First-principles data

## InSb3S6 (space group Cmc21)
derived from HSE06, and from the study of self-trapping (r²SCAN+rVV10, with the carrier's self-interaction removed), with any spin-orbit correction results
theoretical band gap (including any spin-orbit correction) minus the self-trapped hole level depth: 1.30 eV

## K19BaO(CN2)8F3 (space group C2)
derived from HSE06, and from the study of self-trapping (r²SCAN+rVV10, with the carrier's self-interaction removed), with any spin-orbit correction results
theoretical band gap (including any spin-orbit correction) minus the self-trapped hole level depth: 2.45 eV

## BiO2 (space group C2/c)
derived from HSE06, and from the study of self-trapping (r²SCAN, with the carrier's self-interaction removed), with any spin-orbit correction results
theoretical band gap (including any spin-orbit correction) minus the self-trapped hole level depth: 1.49 eV

## Al₁₀GaKS₂₄Zn₈ (space group P1)
derived from HSE06, and from the study of self-trapping (r²SCAN, with the carrier's self-interaction removed), with any spin-orbit correction results
theoretical band gap (including any spin-orbit correction) minus the self-trapped hole level depth: 1.94 eV

## CuKLiO₄P (space group P2₁2₁2)
derived from HSE06, and from the study of self-trapping (r²SCAN, with the carrier's self-interaction removed), with any spin-orbit correction results
theoretical band gap (including any spin-orbit correction) minus the self-trapped hole level depth: 1.67 eV